DFT results

formula & symmetry & functional & density of states within about 0.2 eV of the Fermi level [states/eV per atom] & spin polarisation near the Fermi level [%] & largest spin moment on one atom [μB] \\
\hline
Ir$_{2}$Co$_{2}$PdAl$_{5}$ & C2/m & MS1 & 0.257 & 35.04 & 1.156 \\